α-cristobalite SiO2(101) surface with 4.9 single silanol groups per nm², C atom (in C4H12NSi; bonded to 3 H and C; one of 2 alike) of the adsorbed product of the step O-H* + SiH2(NEt2)2 → O-SiH2(NEt2)* + HNEt2, adsorbate coverage of 0.61 per nm² / r²SCAN ΔSCF on r²SCAN+rVV10 geometries (remark: its lab check passed, but had no case like this; the product may have lower forms) / C 1s binding energy (referenced to the vacuum level of the adsorbate-free surface, calibrated to one measured line): 290.38 eV